We ran r2SCAN+rVV10 on RbH2I [Pmmn] and found that its electron density-of-states effective mass is 1.1 m0, its effective conduction band density of states (300 K) is 3e+19 per cm³, its energy separation to the next conduction band is 0.34 eV, its hole mass is 3.1 m0, its density of states effective mass of holes is 3.4 m0 and its valence-band effective DOS at 300 K is 1.6e+20 per cm³.
When BiMgF5 [P21/c] is calculated with r²SCAN, the electron density-of-states effective mass is 0.93 m0, the effective conduction band density of states (300 K) is 2.2e+19 per cm³, the energy separation to the next conduction band is 0.82 eV, the hole mass is 6.7 m0, the density of states effective mass of holes is 11 m0 and the valence-band effective DOS at 300 K is 8.6e+20 per cm³.